Computed values

1. Al2 C3 V5 (space group R-3m, No. 166): r²SCAN volume 11.3 Å³ per atom
2. Ag4 C4 N4 S1 Te3 (space group Pm, No. 6), (001) plane strained biaxially by +3%: GGA-PBEsol volume 25.6 Å³ per atom
3. TiAu4 (space group I4/m), -2% biaxial strain in the (001) plane: optPBE-vdW volume 17.4 Å³ per atom
4. As1 Ba2 Bi1 O6 (space group Fm-3m, No. 225): MACE-MPA-0 (machine-learned potential) volume 15.1 Å³ per atom
5. Cr1 N4 Ru1 V2 (space group P3m1, No. 156), -2.4% [1-100] uniaxial strain: GGA-PBEsol volume 8.4 Å³ per atom
6. Al1 Ga4 P5 (space group R3m, No. 160), (0001) plane strained biaxially by +0.8%: GFN1-xTB (tight binding) volume 22.5 Å³ per atom
7. C4 Nb1 W2 Zr1 (space group Imma, No. 74), Imma atomic arrangement with 62% mixed pairs: MACE-MPA-0 (machine-learned potential) volume 11.3 Å³ per atom
8. Pb4 Se3 Sn1 Te2 (space group R3m, No. 160), (11-20) plane strained biaxially by -0.75%: r²SCAN volume 30.8 Å³ per atom